At the r²SCAN+rVV10 level, the barium nickel antimonide BaNi2Sb2 (C2/m) (remark: another defect is cheaper) shows a ΔE for the lowest-energy site swap of two unlike atoms of 2.73 eV.